{"compound": "Sr3Co(CN)3", "space_group": "P6_3/m", "system": "(10-10) face, N termination above Sr", "method": "r2SCAN meta-GGA", "displacement of surface nitrogen atoms away from the middle of the slab [Å]": -0.01}
{"compound": "Ni2MnGa", "space_group": "I4/mmm", "system": "(001) face, a half layer of MnGa termination above 2 Ni", "method": "r2SCAN meta-GGA", "displacement of surface manganese atoms away from the middle of the slab [Å]": -0.15, "displacement of surface gallium atoms away from the middle of the slab [Å]": -0.29}
{"compound": "heterosite FePO4", "system": "(110) face, O termination above O, P, a half layer of O, Fe, a half layer of O, O, O and P", "method": "r2SCAN+U", "displacement of surface oxygen atoms away from the middle of the slab [Å]": -0.24}
{"compound": "Sr2SnGeTe4", "space_group": "P2/m", "system": "(111) surface, ending in Sr2SnGeTe4 over Sr2SnGeTe4", "method": "r2SCAN+rVV10", "displacement of surface tin atoms away from the middle of the slab [Å]": -0.12, "displacement of surface germanium atoms away from the middle of the slab [Å]": -0.29}